First-principles data

Task: estimate the HSE06 result for trigonal ordered Sc₀.₅Al₀.₅N [P3m1].
Answer: calculated band gap Eg 4.4 eV

Q: What does revPBE+D3(BJ) give for a two-dimensional crystal of rhombohedral SnZnSe₂ [R3m] (4-layer) (remark: doubtful)?
A: The vacuum work function is 3.9 eV.

Q: What does rVV10 give for rhombohedral ordered InSe₀.₅S₀.₅ [R3m] (remark: doubtful: the gap is so narrow that the bands may be crossed or inverted)?
A: The calculated band gap Eg is 0.1 eV.

Task: estimate the PBEsol result for a neutral Ca vacancy in CaAg [Cmcm] (24-atom cell).
Answer: mean outward relaxation of the nearest neighbours around the defect 0.033 Å and maximum host-atom displacement 0.108 Å

Task: estimate the LDA result for AlSc2InN4 [I4/mmm].
Answer: calculated largest energy gap near the Fermi level 0.644 eV and calculated energy of the lowest unoccupied state relative to the highest occupied state 0.644 eV

Task: estimate the PBEsol+D3(BJ) result for a P-for-O substitution in α-LiAlO₂ (-0.75% biaxial strain in the (0001) plane (cubic {111}), 1 in 14 substituted) (remark: doubtful: it includes the strain energy of another functional's geometry).
Answer: substitution energy E_sub 10.2 eV

Task: estimate the PET-OMAD-S (machine-learned potential) result for the (100) face of orthorhombic ordered Ta₀.₅Nb₀.₅N [Imm2] (8.8-Å-thick slab).
Answer: surface energy per unit area 3.0 J m⁻²

Q: What does EAM (force field) give for the (110) face of B2 PdCu (6.4-Å-thick slab)?
A: The surface energy per unit area is 1.6 J m⁻².